* (001)-oriented polar orthorhombic Hf0.5Zr0.5O2 film (space group Pca2_1) between two short-circuited RuAl(110) electrodes, 8 cation planes thick, ordered alloy, CsCl-type RuAl strained to fit the film, abrupt single-domain model, polarization counted from cubic fluorite, with 1/2 H added for each outermost cation at its top interface, polarized toward the top interface, at the interface that the polarization points toward: r2SCAN+rVV10 (remark: not checked against measurements) greatest height of the film's O beyond its outermost cations 0.76 Å
* a shorted capacitor of polar (Pca21) HfO2 (001) between W(110) electrodes, 8 cation planes thick, bcc W strained to fit the film, abrupt single-domain model, polarization counted from cubic fluorite, with 1/2 O removed and 1/2 N added for each outermost cation at its top interface, polarized away from the top interface, at the interface that the polarization points away from: r2SCAN+rVV10 (remark: not checked against measurements) greatest height of the film's O beyond its outermost cations 1.66 Å